At the PBEsol level, Sc3Au2Zn in P4/mmm shows an elastic constant C33 of 126.8 GPa, an elastic constant C44 of 60.16 GPa, a Poisson's ratio (Hill average) of 0.324, a longitudinal speed of sound in a polycrystal of 4.231 km/s, a transverse speed of sound in a polycrystal of 2.158 km/s and an elastic Debye temperature of 271.9 K.